## TlPb2Cl6 (P42/mnm)
r2SCAN+rVV10 results
thallium electric field gradient (Vzz): 3.57 ×10²¹ V/m²
EFG asymmetry parameter η at the Tl site: 0.55
lead electric field gradient (Vzz): 7.40 ×10²¹ V/m²
EFG asymmetry parameter η at the Pb site: 0.09